With r²SCAN, we obtain for an ordered alloy formed by replacing 1 out of every 8 Al atoms with Zn in AlN (aluminum nitride) (P6_3mc, no. 186) (hexagonal wurtzite, P3m1-symmetric Al7ZnN8 cell with no net charge, shear deformation in the (10-10)[-12-10] system, otherwise stress-free) a ΔV/V0 at shear strain γ = 21% of -2.0 %, a ΔV/V0 at shear strain γ = 23.3% of -2.7 %, a ΔV/V0 at shear strain γ = 24.5% of -3.1 %, a ΔV/V0 at shear strain γ = 26.2% of -3.7 % and a ΔV/V0 at shear strain γ = 28% of -4.7 %.